Calculated properties

* pristine (010) facet of Pnma NiSi (smallest lattice constant b), surface Si atom (bonded to 4 Ni and Si, and to Cl of the adsorbate; 0.1 Å above the adsorbate-free surface's top heavy atom) beside reacted WOCl4 (split into Cl3OW (on Ni and Si) and Cl (on Si)), coverage 0.89 × 10¹⁴ cm⁻²: r2SCAN+rVV10 (remark: the thin slab distorts; the surface is metastable, as it has a lower form; other products may be lower) shortest bond length Si-Ni 2.26 Å, longest bond length Si-Ni 2.43 Å, bond length Si-Si 2.54 Å, bond length Si-Cl (to the adsorbate) 2.09 Å